First-principles data

We ran MACE-MPA-0 (machine-learned potential) on TaNbMo [P3m1, no. 156] (remark: without LO-TO splitting) and found that its ω_max(Γ) is 205 cm-1.
When W2TeO9 [Cm, no. 8] is calculated with PET-OMat-S (machine-learned potential), the frequency of the highest optical mode at Γ in the computed cell is 992.4 cm-1 and the energy relative to the ordered Cmmm structure is -6.271 meV atom⁻¹.
We ran PBE on Al [Fm-3m] and found that its incompressibility is 80 GPa. When it is measured, the bulk modulus is 75 GPa (adiabatic).
When alpha-cristobalite SiO2 [P41212] is calculated with r2SCAN+rVV10 (remark: doubtful: it includes the strain energy of another functional's geometry), the structural energy difference relative to the C2221 form is -2.13 meV atom⁻¹.